Computed values

| Compound | Space group | System | Functional | Remark | Result |
|---|---|---|---|---|---|
| MgOs$_3$B$_4$ | Cmcm | r²SCAN geometry, a < c < b setting | DFT-PBEsol | - | ρ₀λ product along a (constant mean free path approximation) 16.0 ×10⁻¹⁶ Ω m²; ρ₀λ product along b (constant mean free path approximation) 47.0 ×10⁻¹⁶ Ω m²; ρ₀λ product along c (constant mean free path approximation) 10.7 ×10⁻¹⁶ Ω m²; ρ$_{0λ}$ from the directionally averaged conductivity in the constant-mean-free-path approximation 16.9 ×10⁻¹⁶ Ω m² |
| mono-F-terminated Si(100)-(2×1) (one F bonded to each dimer atom) | - | etch step (*Si)SiF3 + F2(g) → *SiF + SiF4(g) (F2 breaking the last Si-Si back bond; once the site has reacted with 2 F2; Ge in place of one of the site's Si neighbours), 1.18 nm² supercell | r2SCAN+rVV10 | not checked against measurements | reaction energy from the separated reactants to the separated products -7.58 eV |
| bare W(110) | - | reaction Mo(NtBu)2(NMe2)2 → Mo(NtBu)(NMe2)2* + NtBu* (Mo(NtBu)2(NMe2)2 = bis(tert-butylimido)bis(dimethylamido)molybdenum) at a full inhibitor layer of bis(dimethylamino)dimethylsilane (bound by SiMe2(NMe2)2 → SiC4H12N* + C2H6N*; 1.3 per nm²), 1.48 nm² cell, gas at 10 Pa | transition-state theory on rev-vdW-DF2//r2SCAN+rVV10 | not checked against measurements; from a constrained structure, not a true saddle; the final products' energy is unknown; the inhibitors move aside, over an unknown barrier; with estimated vibrations | log10 of the net turnover frequency in s⁻¹ at 150 °C, neglecting competing reactions -60.5; log10 of the net turnover frequency in s⁻¹ at 250 °C, neglecting competing reactions -50.2; log10 of the net turnover frequency in s⁻¹ at 350 °C, neglecting competing reactions -43.2 |
| gaseous HfCl2(OH)2 | - | name: dichlorodihydroxohafnium | binary-encounter-Bethe (BEB) theory on Hartree-Fock orbitals with an ωB97M-V threshold | not checked against measurements; Hartree-Fock's electronic state may differ from DFT's | k$_{ion}$ (Maxwellian electrons, k$_{BT}$ = 2 eV) 1.6e-16 m³/s; k$_{ion}$ (Maxwellian electrons, k$_{BT}$ = 3 eV) 1.8e-15 m³/s; k$_{ion}$ (Maxwellian electrons, k$_{BT}$ = 5 eV) 1.4e-14 m³/s; k$_{ion}$ (Maxwellian electrons, k$_{BT}$ = 10 eV) 8.3e-14 m³/s |